Y2PtAs2 (No. 186) by r²SCAN → unscreened plasma energy of the conduction electrons 1.88 eV, ħω of the lowest plasmon 16.37 eV, solar absorptance of an opaque sample 57 %, T_lum (film thickness 10 nm) 38 %, width of the energy range where the principal components of Re ε differ in sign 0.00 eV, ⟨ε_2^inter⟩ (800–2500 nm) 11
FeGe2 (No. 136) by r²SCAN → volume per atom 16.6 Å3/atom
MnC10O2N8H8 (P-1) by r²SCAN+rVV10 → C44 11.0 GPa, C55 9.0 GPa, C66 7.7 GPa, C14 2.6 GPa, C15 1.2 GPa, C16 -6.3 GPa
BaTiSe2S (P4/mmm) by r²SCAN+rVV10 → PDOS(E_F) of barium 5d orbitals per eV per atom of Ba 0.026, PDOS(E_F) of titanium 3d orbitals per eV per atom of Ti 0.39, PDOS(E_F) of selenium 4p orbitals per eV per atom of Se 0.21, PDOS(E_F) of sulfur 3p orbitals per eV per atom of S 0.21